Simulation summary

At the DFT (r2SCAN) level, ordered LaSb0.2P0.8 (Immm) shows a lowest optical phonon at the zone centre (negative if imaginary) of 63.54 cm⁻¹.

At the HISS level, Cs2FeF5 (P4/mmm) shows a volume of 22.1 Å³/atom.